{"compound": "monoclinic HfO2", "space_group": "P21/c", "system": "Mn on Hf's site, charge +2, spin 5/2, about C1 symmetry, nucleus: O with 1 Mn at 1.83 Å and 2 Hf at 2.12 to 2.17 Å, 1.83 Å from the atom with the most spin", "method": "PBEsol on HSE06 geometries", "¹⁷O Fermi contact term [MHz]": -1.31, "anisotropic ¹⁷O hyperfine coupling constant b (A∥ = a + 2b) [MHz]": -4.49, "C_Q(¹⁷O) [MHz]": -3.06, "net unpaired spin inside the atomic Voronoi polyhedron [electrons]": 0.176}
{"compound": "baddeleyite (zirconium dioxide)", "system": "Ti_{Zr} center, charge +2, spin 1, about C1 symmetry, nucleus: O with 1 Ti at 2.11 Å and 2 Zr at 2.27 to 2.33 Å, with the most spin", "method": "r2SCAN on HSE06 geometries", "remark": "a lower, rearranged state exists; in a test radical the isotropic part was over 25% off the all-electron value", "¹⁷O Fermi contact term [MHz]": -45.7, "anisotropic ¹⁷O hyperfine coupling constant b (A∥ = a + 2b) [MHz]": -57.2}
{"compound": "bixbyite indium(III) oxide", "system": "(Si_{In}–Oᵢ) defect complex, charge +2, spin 1/2, on the In site with 6 O at a mean 2.19 Å, about C1 symmetry, nucleus: O with 1 Si at 1.77 Å and 2 In at 2.21 to 2.25 Å, 2.36 Å from the atom with the most spin", "method": "DD-PBE0 on HSE06 geometries", "¹⁷O Fermi contact term [MHz]": -13.0, "anisotropic ¹⁷O hyperfine coupling constant b (A∥ = a + 2b) [MHz]": -13.2, "net unpaired spin inside the atomic Voronoi polyhedron [electrons]": 0.076}
{"compound": "θ-aluminum oxide", "system": "(V_{Al}–V_{O}) defect complex, charge -2, spin 1/2, on the Al site with 4 O at a mean 1.77 Å and the O site with 3 Al at a mean 1.83 Å, about Cs symmetry, nucleus: O with 4 Al at 1.80 to 2.06 Å, 1.93 Å from the atom with the most spin, mean of 2 alike", "method": "PBEsol on HSE06 geometries", "¹⁷O Fermi contact term [MHz]": -37.7, "anisotropic ¹⁷O hyperfine coupling constant b (A∥ = a + 2b) [MHz]": -3.96, "C_Q(¹⁷O) [MHz]": -0.82, "net unpaired spin inside the atomic Voronoi polyhedron [electrons]": 0.042}
{"compound": "alpha-quartz silica", "system": "(Ga_{Si}–N_{O}) defect complex, charge +1, spin 1/2, about C1 symmetry, nucleus: O with 2 Si at 1.58 to 1.61 Å, 3.55 Å from the atom with the most spin", "method": "PBEsol on HSE06 geometries", "¹⁷O Fermi contact term [MHz]": -1.02, "anisotropic ¹⁷O hyperfine coupling constant b (A∥ = a + 2b) [MHz]": -2.79, "C_Q(¹⁷O) [MHz]": -4.93, "net unpaired spin inside the atomic Voronoi polyhedron [electrons]": 0.015}
{"compound": "IGZO (InGaZnO₄)", "space_group": "P2/m, #10", "system": "(Si_{Ga}–Zn_{Ga}) defect complex, Ga and Zn ordered in rows, charge +1, spin 1/2, about C1 symmetry, nucleus: O with 1 Zn at 1.97 Å and 3 In at 2.16 to 2.18 Å, 2.88 Å from the atom with the most spin", "method": "HSE06", "¹⁷O Fermi contact term [MHz]": -4.24, "anisotropic ¹⁷O hyperfine coupling constant b (A∥ = a + 2b) [MHz]": -6.85, "C_Q(¹⁷O) [MHz]": -0.44, "EFG asymmetry parameter η": 0.62, "net unpaired spin inside the atomic Voronoi polyhedron [electrons]": 0.037, "integrated s spin density inside the atomic PAW sphere [electrons]": 0.001}
{"compound": "HfZrO4", "space_group": "Pc", "system": "F on O's site next to interstitial H, polar orthorhombic phase, Hf and Zr in alternate (001) planes, charge +1, spin 1/2, on the O site with 1 Hf and 2 Zr at a mean 2.11 Å, about C1 symmetry, nucleus: O with 2 Zr at 2.02 to 2.22 Å and 1 Hf at 2.08 Å, 2.22 Å from the atom with the most spin", "method": "PBEsol on HSE06 geometries", "remark": "this charge is never the stable one", "¹⁷O Fermi contact term [MHz]": -4.42, "anisotropic ¹⁷O hyperfine coupling constant b (A∥ = a + 2b) [MHz]": -3.05, "C_Q(¹⁷O) [MHz]": 1.22, "net unpaired spin inside the atomic Voronoi polyhedron [electrons]": 0.050}
{"compound": "HfSiO4", "space_group": "I41/amd", "system": "vacancy of Si, charge +1, spin 3/2, about Cs symmetry, nucleus: O with 1 O at 1.31 Å and 2 Hf at 2.21 to 2.84 Å, 6.54 Å from the atom with the most spin", "method": "DD-PBE0 on HSE06 geometries", "remark": "this charge is never the stable one; a lower, rearranged state exists; the state is in doubt; the ground state is unsure", "¹⁷O Fermi contact term [MHz]": -14.8, "anisotropic ¹⁷O hyperfine coupling constant b (A∥ = a + 2b) [MHz]": -30.7, "net unpaired spin inside the atomic Voronoi polyhedron [electrons]": 0.527}
{"compound": "wurtzite zinc oxide", "system": "Ru_{Zn} center, charge +3, spin 1/2, about Cs symmetry, nucleus: O with 1 Ru at 1.77 Å and 2 Zn at 2.17 Å, 1.77 Å from the atom with the most spin", "method": "DD-PBE0 on HSE06 geometries", "¹⁷O Fermi contact term [MHz]": -12.2, "anisotropic ¹⁷O hyperfine coupling constant b (A∥ = a + 2b) [MHz]": -27.7, "net unpaired spin inside the atomic Voronoi polyhedron [electrons]": 0.153}
{"compound": "rutile (titanium dioxide)", "system": "Fe_{Ti} center, charge 0, spin 2, about D2h symmetry, nucleus: O with 1 Fe at 1.87 Å and 2 Ti at 1.94 to 2.07 Å, 1.87 Å from the atom with the most spin, mean of 4 alike", "method": "r2SCAN on HSE06 geometries", "remark": "in a test radical the isotropic part was over 25% off the all-electron value", "¹⁷O Fermi contact term [MHz]": -6.24, "anisotropic ¹⁷O hyperfine coupling constant b (A∥ = a + 2b) [MHz]": 2.97}
{"compound": "monoclinic gallium(III) oxide", "system": "(N_{O}–V_{Ga}) defect complex, charge -1, spin 1/2, on the Ga site with 4 O at a mean 1.84 Å and the O site with 3 Ga at a mean 1.87 Å, about C1 symmetry, nucleus: O with 1 N at 1.34 Å and 1 Ga at 2.05 Å, 1.34 Å from the atom with the most spin", "method": "DD-PBE0 on HSE06 geometries", "remark": "this charge is never the stable one", "¹⁷O Fermi contact term [MHz]": -27.8, "anisotropic ¹⁷O hyperfine coupling constant b (A∥ = a + 2b) [MHz]": -44.0, "C_Q(¹⁷O) [MHz]": -12.0, "net unpaired spin inside the atomic Voronoi polyhedron [electrons]": 0.247}